{"compound": "monoclinic HfO2", "space_group": "P21/c", "system": "vacancy of O, on the O site with 4 Hf neighbours at a mean 2.20 Å, net spin 1 μB at charge +1 and 0 μB at charge 0, in a metastable form at charge +1", "method": "DD-r2SCAN", "remark": "such values missed their lab check", "vertical optical emission energy, conduction band to defect, charge +1 before capture [eV]": 1.37, "E_opt (vertical), electron photoionization to the conduction band from charge 0 [eV]": 3.42}